yttrium nickel germanide (YNi2Ge) (space group P6_3/mmc)
functional: SevenNet-0 (machine-learned potential)
remark: without LO-TO splitting
highest Γ-point phonon frequency: 226 cm⁻¹

La2ZrScGe2 (space group Immm), at 8 GPa
functional: DFT-HSE06
remark: without LO-TO splitting
highest Γ-point phonon frequency: 274 cm⁻¹

alpha-titanium, +3% shear deformation between [11-20] and [1-100]
functional: PET-OMat-S (machine-learned potential)
remark: without LO-TO splitting
highest Γ-point phonon frequency: 218 cm⁻¹

Ta2TiCo9 intermetallic (space group P-3m1), (0001) biaxial strain, ε = +1.5%
functional: DFT-PBEsol
remark: without LO-TO splitting
highest Γ-point phonon frequency: 289 cm⁻¹

MAX-phase AlTi2N
functional: DFT-r2SCAN
remark: without LO-TO splitting
highest Γ-point phonon frequency: 600 cm⁻¹

Tl2GeClBr3 (space group Immm)
functional: BEEF-vdW
remark: without LO-TO splitting
highest Γ-point phonon frequency: 111 cm⁻¹

AlB2-type magnesium diboride
functional: DFT-PBEsol
remark: without LO-TO splitting
highest Γ-point phonon frequency: 692 cm⁻¹

SnHf2S3Se3 (space group P3m1), (0001) biaxial strain, ε = +1.5%
functional: r²SCAN+D3(BJ)
remark: without LO-TO splitting
highest Γ-point phonon frequency: 339 cm⁻¹

Pd3In intermetallic (space group Pm-3m), uniaxial strain ∥ [110]: +1.6%
functional: rev-vdW-DF2
remark: without LO-TO splitting
highest Γ-point phonon frequency: 198 cm⁻¹

platinum monosulfide (PtS) (space group P4_2/m), under uniaxial strain of -4.5% in the [110] direction, other dimensions fixed
functional: PET-MAD-S 1.6 (machine-learned potential)
remark: without LO-TO splitting
highest Γ-point phonon frequency: 468 cm⁻¹

L12 Ir3Ti (space group Pm-3m), (111) biaxial strain, ε = -1%
functional: MACE-MPA-0 (machine-learned potential)
remark: without LO-TO splitting
highest Γ-point phonon frequency: 204 cm⁻¹

calcium gold tin germanide (CaAu3SnGe) (space group P-6m2)
functional: rev-vdW-DF2
remark: without LO-TO splitting
highest Γ-point phonon frequency: 160 cm⁻¹